DFT results

1. GeH2(OMe)2, 200 °C: B3LYP-D3(BJ) saddle energies with OrbMol vibrations in transition-state theory and a hole-coating simulation log10 of the saturation exposure for the hole, in Pa·s 6.64
2. BCl3 in a process run at 250 °C: B3LYP-D3(BJ) saddle energies with OrbMol vibrations in transition-state theory and a hole-coating simulation log10 of the saturation exposure for the hole, in Pa·s 1.52